Calculated properties

formula & space group & system & theory & result \\
\hline
ScTiIr$_2$ & Cmmm & - & HSE06 hybrid DFT & density of states within about 0.2 eV of the Fermi energy 0.378 states/eV per atom; average electron speed at the Fermi level 5.793 10⁵ m/s \\
BaAu2Sn2 & I4/mmm & on the lattice of BaAu2Ga2 & HSE06 hybrid DFT & density of states within about 0.2 eV of the Fermi energy 0.357 states/eV per atom \\
Sc2AuIn & P4/mmm & - & SG4 & density of states within about 0.2 eV of the Fermi energy 0.801 states/eV per atom \\
Al5P4Sb & R3m & - & DFT (PBEsol) & formation energy -0.44 eV/atom \\
SiC$_3$N$_4$ & Pm & - & r2SCAN meta-GGA & average distance d$_{avg}$ from C to the 4 nearest atoms 1.540 Å; average distance d$_{avg}$ from Si to the 4 nearest atoms 1.728 Å \\
IrCuGa$_4$ & P4/mmm & - & r²SCAN+rVV10 & volume per atom 16.3 Å3/atom \\
CuNiSb & F-43m & - & DFT-LDA & density of states within about 0.2 eV of the Fermi energy 0.463 states/eV per atom; average electron speed at the Fermi level 8.524 10⁵ m/s \\
Al$_5$AsSb$_4$ & R3m & [0001], [11$\bar{2}$0] shear strain component = +0.75% & HSE06 hybrid DFT & calculated E$_g$ (direct) 1.113 eV; E$_{strained}$ − E$_{unstrained}$ 0.151 meV atom⁻¹; shear stress τ 0.229 GPa \\